DFT results

Calculations on ordered Sn$_{0.5}$Si$_{0.5}$C$_{3}$ in I$\bar{4}$, No. 82 with GFN1-xTB (tight binding) yield an elastic constant C33 of 320.9 GPa, an elastic constant C44 of 241.6 GPa, a highest zone-centre vibration of the computed cell of 1057 cm⁻¹, a Poisson's ratio (Hill average) of 0.254, a Vickers hardness (empirical estimate) of 25.68 GPa and a longitudinal speed of sound in a polycrystal of 9.796 km/s. Calculations on a sheet of WSTe in Pm (1 layer) with HSE06+D3 yield an electron affinity of 3.50 eV.